Calculated properties

r²SCAN predicts that Ta4Al5 (I4/mmm) has a shear modulus of 88.5 GPa, a Young's modulus of 224 GPa, a Poisson ratio of 0.27, a density of 9.71 g/cm³, a hydrostatic bulk modulus of 159 GPa and a universal anisotropy index of 0.15.
r²SCAN gives Ga₂Os (#70) an elastic constant (C11) of 368 GPa, an elastic constant (C12) of 96.5 GPa, an elastic constant (C13) of 148 GPa, an elastic constant (C22) of 291 GPa, an elastic constant (C23) of 142 GPa and an elastic constant (C33) of 420 GPa.
r2SCAN+U predicts that Cs₂F₆MnZn (#225) has a mean spins with what they induce (Mn) of 5 μB.
r2SCAN+rVV10 predicts that PtI3Br (Cc) has a field gradient Vzz (Br) of 63.1 ×10²¹ V/m², a field gradient's asymmetry (Br) of 0.06, a quadrupole coupling size (Br) of 471 MHz and a highest NQR line (Br) of 236 MHz.